Computed values

WC run on MnPd2In [#225], -0.75% isotropic strain within the (001) plane finished: net spin moment = 1.05 μB per atom
DFT (r2SCAN) run on HfV4W [F-43m] finished: V/N = 15.0 Å3/atom
SCAN+rVV10 run on RbKMgH4 [#107] finished: me* = 0.47 m_0
DFT (LDA) run on yttrium oxytelluride [#139], -0.8% uniaxial strain parallel to [100] finished: strain energy = 0.724 meV/atom, longitudinal stress in uniaxial tension (+) or compression (−) = -1.509 GPa
hybrid DFT (HSE06) run on ordered Rb0.5Cs0.5IO3 [#6] finished: lattice parameter a = 4.641 Å, lattice parameter b = 6.591 Å, unit-cell edge length c = 6.635 Å, density = 4.649 g/cc, average nearest-neighbour interatomic distance = 2.075 Å, conventional-cell β = 90.66 °
DFT (r2SCAN) run on RuGa2 [#70], -2% isotropic strain within the (100) plane finished: V/N = 13.6 Å3/atom
MS1 run on YRuIn5 [#123] finished: DOS within ~0.2 eV of EF = 0.386 states/eV per atom
DFT (r2SCAN) run on β-gallium nitride, +2.4% shear, axes [110] and [001] finished: strain energy = 3.362 meV/atom, shear stress = 3.889 GPa
DFT-PBEsol run on Sc3PtGa3Si2 [P-62m] finished: elastic stiffness coefficient c33 = 203.0 GPa, elastic stiffness coefficient c44 = 92.16 GPa, ν_VRH = 0.276, vL (polycrystal) = 5.520 km/s, S-wave velocity of the polycrystalline material = 3.072 km/s, Debye characteristic temperature from elastic data = 399.3 K
N12 run on LuKO2 [#166] finished: formation energy = -2.44 eV per atom
SevenNet-l3i5 (machine-learned potential) run on Ba2Nb2O7 [#12], at p = 4 GPa finished: V/N = 18.4 Å3/atom
DFT (r2SCAN) run on BaCuSn [#194] finished: lowest ω_opt(Γ) (< 0 if imaginary) = 52.93 cm⁻¹